Calculated properties

Crystal & Symmetry & Theory & ΔE_f [eV atom⁻¹] \\
\hline
Sc4AsO4 & I4/m & MACE-MPA-0 (machine-learned potential) & -2.9 \\